amorphous SiO2 with 4.1 OH per nm², band of the Si-O stretch of OH bonded to Si (mixed with the motion of the slab's own bonds; the lower in wavenumber of 2 such; 4 modes per cell) at the reacting site before the step O-H* + Si(nPr)(OMe)3 → O-Si(OMe)3* + C3H8, 1.5 nm² cell / r²SCAN+rVV10 (remark: one small patch, and a learned potential made the glass) / mean bond length ⟨r⟩ of the stretching bonds 1.621 Å / longitudinal Cartesian force constant between the bonded atoms 27.8 eV/Å² / proportion of the band due to the named motion 73 %